{"compound": "Ge5Te6", "space_group": "R-3m", "method": "r2SCAN+rVV10", "area-normalized exfoliation energy [meV/Å^2]": 22.3, "exfoliation energy per unit area without the van der Waals term [meV/Å^2]": 5.88}
{"compound": "Cr3S4-type Co3Se4", "observed": "Co3Se4 (bornhardtite, Fd-3m): density 6.17 g/cm³", "method": "DFT-r2SCAN", "volumetric mass density [g/cm3]": 6.92, "decomposition energy ΔE_d (compound minus competing phases) [meV atom⁻¹]": 36, "cohesive energy E_c [eV per atom]": 3.77, "total density of states (TDOS) at E_F [per eV per atom]": 0.10}
{"compound": "lutetium scandium oxide LuScO3", "space_group": "P63cm", "method": "DFT-HSE06", "calculated VBM–CBM gap [eV]": 4.71}
{"compound": "vanadium gallium tin carbide V4GaSnC2", "space_group": "P-6m2", "method": "DFT-r2SCAN", "volumetric mass density [g/cm3]": 6.88, "decomposition energy ΔE_d (compound minus competing phases) [meV atom⁻¹]": 43, "cohesive energy E_c [eV per atom]": 5.45, "total density of states (TDOS) at E_F [per eV per atom]": 0.61}